rev-vdW-DF2 gives the reaction Ru(cymene)(tmm)(g) → Ru(s) + 9 C(s) + 5 CH4(g) (cymene: p-cymene, tmm: trimethylenemethane) (remark: this method missed its lab check, putting depositions too far uphill) a reaction energy from total electronic energies of -5.51 eV, a reaction Gibbs energy at 200 °C with all gaseous species at partial pressures of 1 bar of -8.14 eV, a reaction Gibbs energy at 300 °C with all gaseous species at partial pressures of 1 bar of -8.62 eV and a reaction Gibbs energy at 400 °C with all gaseous species at partial pressures of 1 bar of -9.08 eV.

RPBE on rescaled r²SCAN geometries predicts that a self-supporting film (orientation (110), thickness 0.75 nm) of CoSi₂ (Fm3̄m, cubic) (4-atomic-layer slab, ordered Cl adsorption on the top side at a coverage of 5 × 10¹⁴ atoms/cm²) (remark: not checked against measurements) has an E_ads per Cl atom (vs. ½ Cl₂, negative = exothermic, ZPE excluded) of -1.53 eV.

r²SCAN-D4//PBE0-D3(BJ) gives the gas-phase reaction [InMe2F]2 → 2 InMe2F an enthalpy of dissociation at 298 K of 195.2 kJ mol⁻¹.

r²SCAN+rVV10 gives a 3-atom Cu cluster on α-cristobalite SiO2(101) with 4.9 single silanols per nm² (unreacted with the surface) (remark: this method missed its lab check; may include a change of the surface itself) an energy of the heaped or upright form less the flat-lying form of 0.19 eV.

r²SCAN+rVV10 predicts that one CO2 molecule in borophosphosilicate glass with three B and two P to 14 Si (modelled as Si28B6P4O75) (at one cell's lowest site, centred 2.88 Å from the nearest atom of the undisturbed glass, closest contact O to B 2.71 Å, at rest) (remark: the glass is a bond-switching model) has a rigid-host harmonic frequency ω of guest mode 7 (in descending order of frequency) of 100 cm^-1, a rigid-host harmonic frequency ω of guest mode 8 (in descending order of frequency) of 70 cm^-1 and a rigid-host harmonic frequency ω of guest mode 9 (in descending order of frequency) of 60 cm^-1.

RPBE//rev-vdW-DF2 predicts that chd adsorbed on Ir(211) (chd: 1,3-cyclohexadiene) (remark: the same calculation in rev-vdW-DF2 missed its lab check on binding energies) has a harmonic Gibbs free energy of adsorption at 10 Pa and 200 °C of -0.65 eV, a harmonic Gibbs free energy of adsorption at 10 Pa and 300 °C of -0.36 eV and a harmonic Gibbs free energy of adsorption at 10 Pa and 400 °C of -0.08 eV.

r²SCAN on HSE06 geometries predicts that Fe(Ti) in anatase TiO₂ (I4₁/amd, tetragonal) (charge 0, spin 2, about D2d symmetry, nucleus: Ti with 6 O at 1.89 to 2.01 Å, 3.78 Å from the atom with the most spin, mean of 4 alike) (remark: hardly checked against measurements for such a metal; in a test radical the isotropic part was over 25% off the all-electron value) has an isotropic hyperfine parameter a for ⁴⁷Ti of -0.59 MHz and an A_dip(⁴⁷Ti) (A∥ = A_iso + 2A_dip) of -0.19 MHz.

r2SCAN gives an O atom (bonded to 2 Ga and 1 Zn; 2.87 Å from the defect) at an O vacancy holding one H (charge -1; as H on metal; the missing O was bonded to 2 In and 1 Ga; nearest metals Ga at 1.6 Å, In at 2.3 Å, Ga at 3.3 Å, In at 3.6 Å and In at 3.7 Å) in low-density a-InGaZnO₄ model with ρ = 4.75 g·cm⁻³ (remark: such values missed their lab check; a learned potential made the glass; metals trap two of the electrons, and in HSE06 such forms are almost never as stable as charge +1) a C_Q(¹⁷O) of 5.30 MHz and an asymmetry parameter η of the electric field gradient tensor of 0.58.